{"formula": "N_i in the Mo(110)/a-SiO2/Mo(110) stack with 1.8 excess O per nm²", "case": "electrode outer plane, interface 1, 8.9×10¹³/cm²", "xc": "DFT (r2SCAN)", "remark": "one site in one model", "nearest-neighbor distance of the N atom, to Mo [Å]": 1.95, "QTAIM atomic charge of N [e]": -1.42}